SevenNet-0 (machine-learned potential) gives Sc2Pd2Ga (No. 71) a B_0 of 103 GPa. PET-OMat-S (machine-learned potential) predicts that Fe2Ir5Ni2 (No. 12) (remark: not the ground state) has a B_0 of 208 GPa.